Calculated properties

Crystal; Space group; System; Theory; Remark; Result
NaAgP4Bi2Se12; P1; -; PET-OMat-S (machine-learned potential); -; θ_D from elastic constants 133.8 K
2H-NbSe₂; No. 194; neutral native Se interstitial, 24-site supercell; r2SCAN+D3(BJ); -; max. displacement of host atoms 0.184 angstrom
C; -; substitutional B in a sheet, with 3.12% boron; DFT-PBEsol; doubtful; "total magnetic moment per cell 0.443 μB; highest spin magnetic moment among all atomic sites 0.021 μB"
GeSc2Sb2Te7; P3m1; As substituting for Te (site 3 of 7), 1 in 21; rVV10; -; "a-axis lattice constant 4.252 angstrom; cell parameter along the c axis 23.78 angstrom; avg. dopant–NN distance (3 neighbors) 2.680 angstrom; ΔV/V (per-atom volumes) -1.794 %"
PtAg₃Cu₄; No. 160; -; PET-OMat-S (machine-learned potential); -; "Hill-averaged shear modulus G_H 38.56 GPa; E_Hill 105.0 GPa; elastic stiffness coefficient c11 203.4 GPa; elastic stiffness coefficient c12 103.3 GPa; elastic stiffness coefficient c13 83.45 GPa; elastic stiffness coefficient c33 192.1 GPa"
SnPtS₃Se; No. 46; neutral Se-on-S antisite (next to 2 Pt and 1 Sn), 24-site supercell; DFT-r2SCAN; -; "mean outward displacement of first-shell atoms from the defect site 0.020 angstrom; max. displacement of host atoms 0.044 angstrom"
InTe; No. 194; isolated sheet, 2L; PBE+D3(BJ); -; energy of cleavage 0.30 J/m²
ZnSiN₂; No. 156; -; PET-MAD-S 1.6 (machine-learned potential); -; bulk modulus B 184 GPa
HfSnS3Se; P3m1; neutral Se-on-Sn antisite, 24-atom cell, from the pure elements; SevenNet-0 (machine-learned potential); doubtful: it includes the strain energy of another functional's geometry; formation enthalpy 2.21 eV
HfGeO₄; No. 65; -; BLYP; -; directionally averaged hole effective mass (harmonic mean) 1.791 mₑ
TaPbSeS; No. 157; -; MS2; doubtful: it includes the strain energy of another functional's geometry; energy relative to the composition-weighted average of TaPbSe₂ and TaPbS₂ in their P-6m2 forms 0.241 meV atom⁻¹
HfSnSi₂O₈; No. 1; -; DFT (LDA); doubtful: it includes the strain energy of another functional's geometry; formation energy per atom -2.70 eV per atom